Bi₂OSe₂ (100) surface (#129), thickness t = 8.1 Å by PBEsol -> ionization potential (IP) 5.26 eV
InBi (110) surface (#216), thickness t = 11.9 Å by PBEsol -> ionization potential (IP) 4.14 eV
Si (111) surface, 6.3 Å thick hydrogen-passivated film by PBE -> ionization potential (IP) 4.94 eV
monoclinic HfO2 (P21/c), (010) surface, 5.2 Å film by optB88-vdW -> ionization potential (IP) 3.98 eV
ordered Hf₀.₅Zr₀.₅O₂ (110) surface (#88), thickness t = 7.1 Å by PBE -> ionization potential (IP) 5.92 eV
W₂MoS₆ (#8), isolated sheet, 2 ML by HSE06@PBE (remark: doubtful) -> ionization potential (IP) 5.53 eV
In₃Al₂PAs₄ (112̄0) surface (#160), thickness t = 6.3 Å by PBEsol -> ionization potential (IP) 5.12 eV
Hg₂ZnTe₃ (010) surface (#44), thickness t = 6.9 Å by HSEsol -> ionization potential (IP) 5.60 eV